| formula | symmetry | case | method | result |
|---|---|---|---|---|
| Li2CaSiS4 | #121 | - | r2SCANh | calculated electronic band gap 3.73 eV |
| Mo2TeBr5 | #12 | non-spin-polarized | r2SCAN+D4 | ρ 5.51 g cm⁻³; density of states at the Fermi level 0.394 per eV per atom |
| T2-MgAl2C2 | - | - | diffusion Monte Carlo on cohesion (with LDA's fixed nodes) | DMC cohesive energy 4.95 eV/atom |
| sodium beryllium nitride NaBeN | #64 | - | a learned potential, on a structure that the potential relaxed and DFT didn't | V_MLIP (MLIP-relaxed geometry, not DFT-relaxed) 10.76 Å³/atom; E_f (MLIP energy and geometry, not DFT-relaxed) -0.713 eV/atom; machine-learned force field energy above the hull of competing phases (MLFF-optimised geometry, not optimised by DFT) -27 meV per atom |